Simulation summary

- AgRb5O2Te (space group P4/mmm, No. 123): DFT-r2SCAN electron effective mass 0.60 electron masses
- Na2CsSb (space group Fm-3m, No. 225): DFT-PBEsol electron effective mass 0.27 electron masses
- C14H24Si2 (space group C2/m, No. 12), under 0.5 GPa: r2SCAN+rVV10 (remark: doubtful) electron effective mass 2.26 electron masses
- ScB4N5 (space group I-4, No. 82): DFT-HSE06 electron effective mass 1.82 electron masses
- monoclinic TaBiBa2O6, (010)-plane biaxial strain: +1.5%: DFT-r2SCAN electron effective mass 0.51 electron masses
- silicon diselenide (space group P-3m1, No. 164), (0001)-plane biaxial strain: +0.75%: TASK electron effective mass 0.35 electron masses
- Bi2SiN2O2 (space group P-3m1): DFT (LDA) electron effective mass 0.55 electron masses
- BiScPb2O6 (space group Fm-3m, No. 225): DFT-PBEsol electron effective mass 0.41 electron masses
- CuGeF4 (space group C2/c, No. 15): DFT-HSE06 (remark: doubtful) electron effective mass 2.94 electron masses
- InCaCl3 (space group R3m, No. 160): DFT (LDA) electron effective mass 0.61 electron masses
- Na4TeO5 (space group I4, No. 79), +1% equibiaxial strain in (110), other strain components zero: DFT-HSE06 electron effective mass 0.48 electron masses
- Bi2S2Se (space group R3m): DFT (LDA) (remark: doubtful: the gap is so narrow that the bands may be inverted) electron effective mass 0.28 electron masses
- orthorhombic lead zirconate, (001)-plane biaxial strain: +2%: r2SCAN+rVV10 electron effective mass 0.38 electron masses
- CdAuKS2 (space group P2/c, No. 13), ε = +1% along [100], all other strain components zero: DFT-r2SCAN electron effective mass 0.43 electron masses
- C14H24Ge2 (space group C2/m): r2SCAN+D3(BJ) (remark: doubtful: the cell isn't fully relaxed) electron effective mass 2.33 electron masses
- Al3Ga5Te3Se5 (space group P3m1, No. 156): HSE06+D3 (remark: doubtful) electron effective mass 0.53 electron masses
- Cu4I3Cl (space group P-43m), -1.5% biaxial strain in the (001) plane: GFN1-xTB (tight binding) electron effective mass 0.22 electron masses
- BeLi2SiTe4 (space group P1, No. 1): DFT-PBEsol electron effective mass 0.50 electron masses
- CaTiNb2O8 (space group I-4m2): DFT-r2SCAN electron effective mass 1.21 electron masses
- Ga2In2S3Se (space group R3m, No. 160): rev-vdW-DF2 electron effective mass 0.13 electron masses
- Mo2MgCaN6 (space group P1, No. 1), (010)-plane biaxial strain: +1%: DFT-r2SCAN electron effective mass 0.83 electron masses
- C3H7PO2 (space group P-1), at 2 GPa: DFT (LDA) (remark: doubtful) electron effective mass 4.08 electron masses
- K2NaLaF6 (space group I4/m), +1.5% biaxial strain in the (001) plane: DFT-r2SCAN electron effective mass 0.57 electron masses
- Rh3CoP4S4 (space group R3, No. 146): rSCAN electron effective mass 0.64 electron masses